Calculated properties

r²SCAN gives Cs$_4$IrS$_2$O$_2$ [P-1] (remark: doubtful: the cell and its end members may not have kept one structure) a mixing enthalpy with respect to C2/m Cs$_4$IrO$_4$ and C2/m Cs$_4$IrS$_4$ of -1.274 meV atom⁻¹.